Computed values

According to DFT-r2SCAN, K2GeO2S in C2/m, monoclinic has an εs of 7.0. At the a symmetry test for polarity (on r²SCAN+rVV10's structure) level, CaBrCl in Pnma, orthorhombic shows an intrinsic coercive field of 0.0 MV/cm. At the DFT-r2SCAN level, Ba2IrNbO6 in P4/mmm, tetragonal shows a formation energy per atom of -2.53 eV/atom. According to DFT-r2SCAN, CuAlO2 in Fd-3m has a net spin moment of 0.00 μB/atom. According to DFT-r2SCAN, AlTaO4 in C2/m, monoclinic has a net spin moment of 0.00 μB/atom. At the DD-r²SCANH with spin-orbit coupling level, TlNi2S3 in R-3m, rhombohedral shows a computed E_gap of 0.85 eV. According to DFT-r2SCAN, Mo3Sb7 in Im-3m, cubic has a ρ_calc of 8.51 g/cm³, a formation energy with respect to competing phases of 1 meV atom⁻¹, a crystal binding energy relative to isolated atoms of 3.47 eV/atom and a DOS at the Fermi level of 0.90 per eV per atom. At the PBEsol, for the best-conducting or the mean polarisation level, BaHf3S6 in C2/m (wavelength: 633, thickness: 10) shows a ħω_p of the lowest plasmon (most conductive polarisation or polarisation average) of 1.52 eV. At the r²SCAN+rVV10 level, Ta3O7F in Cmm2 (remark: without LO-TO splitting) shows a highest optical phonon frequency at Γ of 904 cm-1. At the r²SCAN+rVV10 level, CaAc2Te3 in Immm, orthorhombic shows a width of the transparency window above the lowest plasmon of 0.28 eV, a spectral width of the hyperbolic region of 0.00 eV, a metric chroma (C*) of 15, a L* of 36, a CIELAB red–green component of 4 and a b* (yellowness/blueness) of -14. According to DFT (LDA), LiMg2Ir in Fm-3m, cubic has a computed E_gap of 0.00 eV. According to DFT-r2SCAN, Mn8Al3B6 in Cmmm, orthorhombic (no spin) has a formation energy per atom of -0.16 eV/atom. At the DFT-r2SCAN level, CsHfO(BO3) in P-62m, hexagonal shows a V/N of 14.8 Å³/atom. At the r²SCAN+rVV10 level, TlCa2SbTe4 in P21/m, monoclinic shows a formation energy per atom of -1.05 eV/atom. According to DFT-r2SCAN, rock-salt LaSe in Fm-3m has a minimum over directions of the r2SCAN phonon-limited resistivity ρ at 300 K of 22.08 μΩ-cm, a ratio of the largest to the smallest principal resistivity calculated with r2SCAN of 1, a phonon contribution to the resistivity at 77 K (Ziman formula, r2SCAN meta-GGA) of 4.45 μΩ-cm, a temperature coefficient of the phonon-limited resistivity at 300 K in r2SCAN of 0.35 % per K, a Drude relaxation time at 300 K (r2SCAN) of 7.4 fs and a Drude plasma frequency calculated with r2SCAN of 5.47 eV. According to DFT-r2SCAN, KClO2 in Cmcm, orthorhombic has a net spin moment of 0.00 μB/atom.